Calculated properties

When La2Ni2GeAs (P-6m2, hexagonal) is calculated with SevenNet-l3i5 (machine-learned potential), the shear modulus (Hill average) is 27.77 GPa, the Young's modulus (Hill average) is 75.85 GPa, the elastic constant C11 is 144.7 GPa, the elastic constant C12 is 99.50 GPa, the elastic constant C13 is 71.01 GPa and the elastic constant C33 is 103.8 GPa.